At the r2SCAN level, GdCuZn2Cr8S16 in R3m shows a magnetic moment of 0.00 μB/atom.

At the r2SCAN+rVV10 level, MoAu5P4 in Cmc21 shows a magnetic moment of 0.00 μB/atom.

At the r2SCAN level, Ca3Se4 in P-3m1, No. 164 shows a magnetic moment of 0.00 μB/atom.

At the r2SCAN level, ZnGa2SiN4 in Pmn2_1, No. 31 shows a magnetic moment of 0.00 μB/atom.

According to r2SCAN, InRuO3 in P31c has a magnetic moment of 0.00 μB/atom.

At the r2SCAN level, Ni3AlO6 in P-3m1, No. 164 (remark: the magnetic order is undecided) shows a magnetic moment of 0.30 μB/atom.

At the r2SCAN level, CaMnHf2Se6 in R-3m, No. 166 (remark: the magnetic order is undecided) shows a magnetic moment of 0.00 μB/atom.

At the r2SCAN+rVV10 level, HfTi2O6 in Pbcn, No. 60 shows a magnetic moment of 0.00 μB/atom.

According to r2SCAN+rVV10, Nb2Fe3Ge in P6_3/mmc, No. 194 has a magnetic moment of 0.00 μB/atom.

According to r2SCAN, Ca4AgO5 in C2/m, No. 12 (remark: the magnetic order is undecided) has a magnetic moment of 0.10 μB/atom.

According to r2SCAN+rVV10, MnBe2Sb in P3m1 has a magnetic moment of 0.00 μB/atom.

At the r2SCAN level, Ta2VN5 in P2_1/c, No. 14 shows a magnetic moment of 0.00 μB/atom.

According to r2SCAN+rVV10, Hf2S5 in P42/nmc has a magnetic moment of 0.00 μB/atom.

According to r2SCAN, CuGeTe2 in I-42d has a magnetic moment of 0.00 μB/atom.

At the r2SCAN level, FeCr3O8 in Cmmm, No. 65 shows a magnetic moment of 0.33 μB/atom.

According to r2SCAN+rVV10, La2Ni2Te5 in C2 (remark: the magnetic order is undecided) has a magnetic moment of 0.00 μB/atom.